Simulation summary

According to r2SCAN, Ba5AuO (No. 15) has a formation energy of -1.01 eV per atom. At the r2SCAN level, HfV4Ru5 (P4/mmm) shows a formation energy of -0.37 eV per atom. According to r2SCAN, Ba3AlSi2 (No. 14) has a formation energy of -0.38 eV per atom. At the r2SCAN+rVV10 level, GdPSe2S2 (No. 2) shows a formation energy of -1.09 eV per atom. According to r2SCAN, CrPaO5 (C2) has a formation energy of -2.73 eV per atom. At the r2SCAN level, Ba2Zn2Si (No. 12) shows a formation energy of -0.33 eV per atom. According to r2SCAN+rVV10, C21H18O7 (P1) has a formation energy of -0.26 eV per atom. At the r2SCAN level, Mg9Si5 (No. 167) shows a formation energy of -0.11 eV per atom. At the r2SCAN level, Nb3WMo6 (No. 11) shows a formation energy of -0.10 eV per atom. At the r2SCAN level, YIr3 (R-3m) shows a formation energy of -0.64 eV per atom. According to r2SCAN+rVV10, Be2(PO4)(OH)·2H2O (No. 14) has a formation energy of -1.96 eV per atom. At the r2SCAN+rVV10 level, ThSe2Cl2 (No. 12) shows a formation energy of -1.89 eV per atom.